LaIrAl₂ (Cmcm); DFT (r2SCAN); volume: 20.9 Å³ per atom
ordered GaSe₀.₅S₀.₅ (Pmn2₁), substitutional As impurity at the Se site (As_Se) (site 1 of 2), 1 in 8; rVV10; substitution energy: 1.39 eV
CaAuIn₂ (Cmcm), substitutional Na impurity at the Ca site (Na_Ca), 1 in 8; DFT (PBEsol) (remark: doubtful); substitution energy: 1.13 eV
L12 AuCu₃; hybrid DFT (HSE06); density of states within about 0.4 eV of the Fermi level: 0.237 states/eV per atom